formula & space group & case & functional & remark & result \\
\hline
splitting of Si(OSiH$_3$)$_3$-SiH$_3$ (a cluster standing in for silicon buried under its native oxide film) at its Si-Si bond by OH⁻ dissolved in water & - & 1 M etchant, 3 more waters treated explicitly, associative channel & LC-ωPBE-D3(BJ)/SMD//B3LYP-D4 & this method missed its lab check & ΔG of the reactant complex vs. separated reactants (25 °C) 45.8 kJ mol⁻¹; first transition-state free energy with respect to infinitely separated reactants (silicon–oxygen bond formation and hydrogen transfer, 25 °C) 49.2 kJ mol⁻¹; Gibbs free energy of the first intermediate (adduct) relative to the separated reactants at 25 °C 10.0 kJ mol⁻¹; ΔG$_{TS2}$ (Si-Si breaking, T = 25 °C, relative to the free reactants) 47.1 kJ mol⁻¹; G$_{rel}$ of intermediate 2 after bond scission and attachment of a new group to the center (25 °C, reference: separated reactants) 5.5 kJ mol⁻¹; G$_{rel}$ of the product complex (25 °C, reference: infinitely separated reactants) -118.6 kJ mol⁻¹ \\
alpha-quartz silica & P3$_2$21 & Si-site Ir (Ir$_\text{Si}$), total magnetization (μB): 1 for q = -2, 2 for q = -3, metastable minimum for q = -2 & r²SCAN & the spin is unsure; a lower electronic state was found; an unsure charge correction; such values missed their lab check & luminescence band width at 0 K for capture of a hole by the defect with charge -3 0.56 eV \\
non-crystalline In-Zn oxide of metal composition In:Zn = 1:3 & - & O atom (bonded to 2 In and 2 Zn; 3.92 Å from the defect) at an O vacancy holding one H (charge -1; as H on metal; the missing O was bonded to 1 In and 3 Zn; nearest metals Zn at 1.5 Å, Zn at 2.0 Å, Zn at 2.1 Å, In at 2.1 Å and In at 3.5 Å) & r²SCAN & not checked against measurements; a learned potential made the glass; it may ionize in a larger cell; metals trap two of the electrons, and in HSE06 such forms are almost never as stable as charge +1; without the cell's charged background, about 0.2 eV higher per unit of positive charge; with the core hole its sign may differ & initial-state chemical shift of the O 1s binding energy from its mean in the defect-free film 0.14 eV; initial-state oxygen 1s core-electron binding energy minus that of the same atom without the defect -0.26 eV \\
HfSi$_2$ (hafnium disilicide) & Cmcm & 0.2 atomic percent excess silicon & PBEsol + transition-state theory with r2SCAN vibrations & the same calculation in r2SCAN missed its lab check on diffusion in compounds; a lower path may exist & activation energy for net-transport (non-tracer) diffusion of whole formula units along the b axis at 300 °C 6.49 eV; base-10 logarithm of the formula-unit diffusion coefficient for net, non-tracer transport along [010], in cm²/s, at 100 °C -86.7; base-10 logarithm of the formula-unit diffusion coefficient for net, non-tracer transport along [010], in cm²/s, at 300 °C -56.1; base-10 logarithm of the formula-unit diffusion coefficient for net, non-tracer transport along [010], in cm²/s, at 400 °C -47.6 \\
W & Im-3m & free-standing 0.67 nm thick (110) film, 3 atomic layers, with 7 N atoms/nm² adsorbed in an ordered layer on the top face & r²SCAN & - & perpendicular offset Δz of N above the highest-lying atom of the film 1.06 Å; shortest N(ads)–W interatomic distance 2.01 Å \\
Ta(NMe2)5 adsorbed on bare bixbyite In2O3(111) & - & non-dissociative adsorption, θ = 0.56 nm⁻² & r2SCAN+rVV10 & partly dissociated, with a bond stretched by over 18% & net Bader charge of the adsorbate 0.16 e; ΔE$_{vac}$ on adsorption -0.97 eV \\
wurtzite ZnO with Be on 50% of the cation sites & - & stress-free, one quasi-random Zn24Be24O48 cell, lowest unconstrained path found for polarization reversal in 48 formula units & HSE06 on r2SCAN+rVV10 geometries & not checked against measurements & polarisation switching barrier 24.5 meV per formula unit \\
monoclinic ZrO$_2$($\bar{1}$11), hydroxylated (4.5 bridging OH per nm²) & - & reaction Ru(tmm)(CO)3 → Ru(tmm)(CO)2* + CO (Ru(tmm)(CO)3 = tricarbonyl(trimethylenemethane)ruthenium) at a full inhibitor layer of bis(dimethylamino)dimethylsilane (bound by SiMe2(NMe2)2 + H* → SiC4H12N* + C2H7N; 2.3 per nm²), less one molecule per cell,, surface cell area 1.33 nm², p = 10 Pa & transition-state theory on ωB97M-V//r2SCAN+rVV10 & not checked against measurements; an unconfirmed saddle; with estimated vibrations & log10 of the site-normalized net reaction rate in s⁻¹ at 150 °C, with competing channels neglected -6.2; log10 of the site-normalized net reaction rate in s⁻¹ at 250 °C, with competing channels neglected -5.0; log10 of the site-normalized net reaction rate in s⁻¹ at 350 °C, with competing channels neglected -4.2 \\
diamond cubic Si & Fd-3m & As on Si's site next to Pt on Si's site, charge -1, spin 1, about C3v symmetry, nucleus: Si with 4 Si at 2.36 Å, 5.93 Å from the atom with the most spin, mean of 6 alike & PBEsol on HSE06 geometries & the ground state is unsure; sensitive to the k-mesh & Voronoi spin population of the atom 0.027 electrons \\
Ni at the Rh(111)/TiN(111) coincidence interface with Ti-terminated TiN & - & 1 solute per 1.00 nm², 16:13 surface unit cell match, twist angle 13.9°, TiN strain -0.4% and -0.4% & RPBE & the same calculation in r2SCAN missed its lab check; an idealized interface, with no sites tried inside the TiN; the conductor would break within itself first & Δ(2γ_int) per solute atom in the Rice-Wang model, solute on the TiN fracture surface (negative = embrittling) -0.05 eV \\
Si(OEt)4 adsorbed on bare rutile TiO2(110) & - & coverage 0.87 per nm², intact & rev-vdW-DF2//r2SCAN+rVV10 & not checked against measurements; depends on the slab's thickness; at best metastable, as a reacted form is lower in r2SCAN+rVV10 & ΔE$_{ads}$ (negative means binding) -1.80 eV \\
clean m-HfO$_2$(001) & - & etch step CF3I(g) → CF3 (on 1 O) + I (on 2 Hf) (CF3I breaking its C-I bond), cell area 1.06 nm² & r2SCAN+rVV10 & not checked against measurements; the surface is metastable, as it has a lower form & energy of adsorption before the reaction step (negative if bound) -0.79 eV; energy change from the separated reactants to the product -3.17 eV \\
*Al(CH$_3$)$_3$ + *ScBr$_3$ → *Al(CH$_3$)$_3$Br + *ScBr$_2$ on the mixed Al/Sc-terminated Al$_3$Sc(111) surface & - & - & rev-vdW-DF2 & this method puts whole depositions too far uphill; an adsorbate has partly split & reaction energy with each species adsorbed separately 1.06 eV \\
tetragonal (P42/nmc) Hf0.5Zr0.5O2 with Al on 6.25% of the cation sites, Ge on 3.12% of the cation sites and compensating vacancies on 1.56% of the O sites & - & stress-free, one quasi-random Zr15Hf14Al2GeO63 cell & HSE & not checked against measurements; the tetragonal cell is distorted, and is tetragonal only on average & minimum pseudocubic lattice parameter 5.051 Å; intermediate axis length of the pseudocubic unit cell 5.061 Å; longest pseudocubic lattice constant 5.204 Å \\
displacement of 2 H$_2$O from [Pb(H$_2$O)$_6$]²⁺(aq) by C$_6$H$_5$N$_3$(aq) to form [Pb(C$_6$H$_5$N$_3$)(H$_2$O)$_4$]²⁺(aq) & - & ligand, in any protonation state: benzotriazole & r2SCAN-D4/SMD//B3LYP-D4 with 12 explicit outer waters & the same calculation in ωB97M-V/SMD missed its lab check; the method's mean absolute error on like measurements is 1.9 log units & lg K for complex formation at 25 °C 0.6 \\
HfO$_2$:Al,Ce (P21/c monoclinic), Al on 12.5% and Ce on 6.25% of cation sites, compensating vacancies on 3.12% of O sites & - & fully relaxed, single Hf$_{26}$Al$_4$Ce$_2$O$_{62}$ SQS & LDA & not checked against measurements & one third of the trace of the optical dielectric tensor 4.97 \\
Cu(100) under 3% of biaxial tension & - & - & r2SCAN+rVV10 & - & work function 4.54 eV \\
H$_3$PO$_4$ + Ge(OH)$_2$(SiH$_3$)$_2$ → P(O)(OH)$_2$(OGe(OH)$_2$(SiH$_3$)) + SiH$_4$ in water & - & 1 M in pure H2O, no dissociation, no explicit solvent waters & ωB97M-V/C-PCM//B3LYP-D4 & checked against only a few measurements & Δ$_r$G(25 °C) -52.2 kJ mol⁻¹ \\
clean RuAl(110) & - & C atom (in C10H9Ru; bonded to H and 2 C, and to Ru of the surface) of reacted RuCp2 (split into C10H9Ru (on Al and Ru) and H (on Ru)), coverage 1.00 × 10¹⁴ cm⁻² & RPBE ΔSCF on r2SCAN+rVV10 geometries & not checked against measurements; other products may be lower & vacuum-referenced C 1s binding-energy shift (work function of the adsorbate-free surface added) vs. C bonded to H, 2 C and Ru in gas-phase bis(cyclopentadienyl)ruthenium -1.53 eV \\
N_O defect near the interface between amorphous HfO$_2$ and the amorphous InGaZn$_4$O$_7$ beneath it & - & a-InGaZn$_4$O$_7$ side of interface 1, d = 2.7 Å & HSE & one site in one model; a metastable level; the glass itself may hold the carrier; this method missed its lab check & (+1/0) charge transition level above the VBM of amorphous InGaZn$_4$O$_7$ 1.50 eV \\
vapor-phase RhO(OH) splitting into neutral RhO and OH fragments & - & - & ωB97M-V//ωB97X-D3(BJ) & not checked against measurements & bond dissociation energy (BDE) at 0 K 3.03 eV \\
surface reaction CH$_3$CH* + O* ⟶ CH$_3$C* + OH* on the Mo(321) slab & - & - & harmonic transition-state theory on optB88-vdW//rev-vdW-DF2 & the same calculation in rev-vdW-DF2 missed its lab check on barriers & log10 of the forward rate coefficient in s⁻¹ per surface site at 200 °C, for unit coverages of the reactants 3.1; log10 of the forward rate coefficient in s⁻¹ per surface site at 300 °C, for unit coverages of the reactants 4.8; log10 of the forward rate coefficient in s⁻¹ per surface site at 400 °C, for unit coverages of the reactants 6.0; common logarithm of the rate constant of the back reaction in s⁻¹ per site, at 300 °C and unit coverages 4.7 \\
non-crystalline In-Zn oxide of metal composition In:Zn = 1:2 & - & O atom (bonded to 1 In and 3 Zn; 3.74 Å from the defect) at interstitial H (charge -1; as a hydroxyl; nearest metals Zn at 2.5 Å, Zn at 2.5 Å, In at 2.5 Å, Zn at 2.6 Å and Zn at 2.8 Å) & HSE06 on r2SCAN geometries & such values missed their lab check; a learned potential made the glass; metals trap two of the electrons, and in HSE06 such forms are almost never as stable as charge +1 & ¹⁷O quadrupolar coupling constant C_Q 2.11 MHz \\
Ge (Fd-3m) with Pb on 3.12% of the Ge sites (1.4×10²¹ cm⁻³) & - & periodic array of neutral dopants, at the undoped r2SCAN lattice, no spin-orbit coupling, conduction band edge taken at L & HSE06 on r2SCAN geometries & not checked against measurements & doping-induced valence band edge shift (aligned at the host cores) 0.080 eV; valence-band-edge spectral weight after doping 96 %; lead character of the valence band edge 5.0 %; CBM energy of the doped crystal relative to the pristine CBM, after alignment at the host cores 0.006 eV; Bloch spectral weight of the CB edge 96 %; Pb character at the bottom of the conduction band 3.1 % \\